Computed values

r2SCAN+rVV10 gives the reaction O-Ni(iPr-amd)* + N2H4 → O-Ni(NHNH2)* + HiPr-amd (co-reactant's ligand exchange; following O-H* + Ni(iPr-amd)2 → O-Ni(iPr-amd)* + HiPr-amd; the grafted Ni is bonded to one O and one OH of the surface; iPr-amd = N,N'-diisopropylacetamidinato) on α-cristobalite SiO$_{2}$(101) surface with a single-silanol density of 4.9 nm⁻² (1.63 nm² cell) (remark: the reference surface isn't in its lowest form; the reference surface relaxed to a lower form; the surface rearranged as it relaxed) a product-state bond length of the newly formed Ni–N bond of 1.77 angstrom.